{"compound": "barium niobium fluoride (BaNbF7)", "space_group": "Pa-3, No. 205", "method": "DFT-HSE06", "calculated least direct gap [eV]": 7.15}
{"compound": "K8 O1 Se3", "space_group": "Pm-3m, No. 221", "method": "DFT-HSE06", "calculated least direct gap [eV]": 2.57, "density [g/cm³]": 2.33, "energy above competing phases [meV/atom]": 54}
{"compound": "NaSr3GeSe3", "space_group": "I-43m", "method": "r2SCANh", "calculated least direct gap [eV]": 2.29, "calculated band gap with spin-orbit coupling [eV]": 2.12, "density [g/cm³]": 4.15, "energy above competing phases [meV/atom]": 75}
{"compound": "lead hafnium oxide (Pb2HfO6)", "space_group": "P2/c, No. 13", "method": "DFT-HSE06", "calculated least direct gap [eV]": 1.75, "calculated band gap with spin-orbit coupling [eV]": 1.75}